Calculations on a (001)-oriented CdCl2 surface (Pnnm, no. 58) (3.9 Å film) with PBEsol yield an ionization potential of 7.85 eV.

Calculations on the (0001) surface of InGaO3 (R-3) (4.7 Å film) with HSE06@PBE yield an ionization potential of 6.57 eV.

With HSE06@PBE, we obtain for a (010)-oriented Cd3ZnSe2Te2 surface (Cm, no. 8) (6.6 Å film) an ionization potential of 5.94 eV.

Calculations on the (001) surface of rock-salt MgS (Fm-3m) (15.5 Å film) with PBEsol yield an ionization potential of 5.48 eV.

With HSE06@PBE, we obtain for a (010)-oriented Au2S3 surface (Fdd2, no. 43) (7.2 Å film) an ionization potential of 5.73 eV.

Calculations on a 2D sheet of InGaS2 (R3m, no. 160) (4 layers) with PBE+D3(BJ) (remark: doubtful) yield an ionization potential of 6.25 eV.

Calculations on a (100)-oriented Sr2GaTaO6 surface (I4/m, no. 87) (5.5 Å film) with HSE03 yield an ionization potential of 5.76 eV.

With HSE06@PBE, we obtain for a (0001)-cut slab of Si3N4 (about 7 Å thick) an ionization potential of 6.68 eV.